First-principles data

| crystal | symmetry | system | theory | a [Å] | cell length b [Å] | c-axis length [Å] | average distance from the dopant site to its 3 nearest neighbors [Å] | ΔV_atom/V_atom [%] |
|---|---|---|---|---|---|---|---|---|
| Zn₂BiVO₆ | P1̄ | Cd on the Bi site, 1 in 4 | HSE06 hybrid DFT | 5.701 | 6.865 | 6.926 | 2.298 | -1.198 |